DFT results

1. lanthanum magnesium nickel oxide La2MgNiO6 (C2/m, monoclinic): HSE06 theoretical bandgap energy 2.67 eV
2. iron selenide FeSe2 (Cmce, orthorhombic): r2SCAN+rVV10 theoretical bandgap energy 0.00 eV; vs measured: FeSe2 (orthorhombic, Pnnm): band gap = 1.0 eV
3. SrBi(BF4)F6 (P21/c, monoclinic): HSE06 theoretical bandgap energy 4.95 eV
4. Rb3GePSe7 (P-1): HSE06 theoretical bandgap energy 2.50 eV
5. sodium vanadium molybdenum oxide NaVMoO6 (Cm, monoclinic): HSE06 theoretical bandgap energy 4.25 eV
6. C7H6Br2N4Zn (P21/c, monoclinic): HSE06 theoretical bandgap energy 4.23 eV
7. niobium gallium carbide Nb3GaC2 (P63/mmc, hexagonal): r2SCAN theoretical bandgap energy 0.00 eV
8. cadmium oxide CdO (P42/mnm, tetragonal): r2SCAN theoretical bandgap energy 0.17 eV; vs measured: CdO (rocksalt, Fm-3m): band gap = 0.84 eV (300 K, indirect)
9. Tl2Pu2Cl7 (Cmmm): HSE06 theoretical bandgap energy 0.00 eV
10. cesium potassium tantalum oxide CsK2TaO4 (I-42m, tetragonal): HSE06 theoretical bandgap energy 5.34 eV
11. Sr2LaNbO6 (C2/m): HSE06 theoretical bandgap energy 4.66 eV
12. cobalt fluoride CoF2 (P42/mnm, tetragonal): HSE06 theoretical bandgap energy 5.02 eV
13. intermetallic Sc2ZnAl3 (Pmm2, orthorhombic): r2SCAN theoretical bandgap energy 0.00 eV
14. TlY(AsO4)2 (I-4m2, tetragonal): HSE06 theoretical bandgap energy 3.31 eV
15. intermetallic Nb2NiPd (P4/mmm, tetragonal): r2SCAN theoretical bandgap energy 0.00 eV
16. LiNiIrF6 (P42nm): r2SCAN+U theoretical bandgap energy 2.65 eV
17. Rh5Pt4Zn (Pmmm): r2SCAN theoretical bandgap energy 0.00 eV
18. intermetallic ScZr2Al6 (P6/mmm, hexagonal): r2SCAN theoretical bandgap energy 0.00 eV
19. AgBi2SbO6 (R3, rhombohedral): HSE06 theoretical bandgap energy 3.90 eV
20. barium magnesium neptunium oxide Ba2MgNpO6 (Fm-3m, cubic): HSE06 theoretical bandgap energy 4.11 eV
21. La2PdAuGe2 (P-6m2): r2SCAN theoretical bandgap energy 0.00 eV
22. strontium zirconium fluoride SrZrF6 (Cmme, orthorhombic): HSE06 theoretical bandgap energy 8.72 eV
23. francium calcium chloride Fr3Ca2Cl7 (I4/mmm, tetragonal): HSE06 theoretical bandgap energy 6.29 eV
24. CaV4O8 (C2/m): HSE06 theoretical bandgap energy 1.80 eV
25. BaBAsO5 (P3121, trigonal): HSE06 theoretical bandgap energy 5.82 eV
26. Rb5AuO2Se (P4/mmm): HSE06 theoretical bandgap energy 2.42 eV
27. manganese chromium vanadium oxide Mn3Cr3V2O16 (P1, triclinic): HSE06 theoretical bandgap energy 1.94 eV
28. C7H18Br2N4OPdS (P-1, triclinic): HSE06 theoretical bandgap energy 4.16 eV
29. C15H9NO6 (P-1): HSE06 theoretical bandgap energy 2.57 eV
30. niobium molybdenum silicide Nb3Mo3Si2 (R32, rhombohedral): r2SCAN theoretical bandgap energy 0.00 eV
31. Hf2V4Ga3N3 (C2/c): r2SCAN theoretical bandgap energy 0.00 eV
32. Ca3Ag3AsP2 (P-62m, hexagonal): HSE06 theoretical bandgap energy 0.00 eV